PBE0-D3(BJ) on r2SCAN+rVV10 geometries gives one H2 molecule in low-density a-SiO₂ (at one cell's bottleneck, centred 3.24 Å from the nearest atom of the undisturbed glass, closest contact H to O 2.95 Å) (remark: not checked against measurements; the glass is a bond-switching model; the top is approximate, as no saddle converged) a percolation barrier for permeation through the glass, measured from the free gas of -0.09 eV and a diffusion barrier (highest point on the lowest-barrier path through the glass, relative to the lowest-energy site) of 0.05 eV.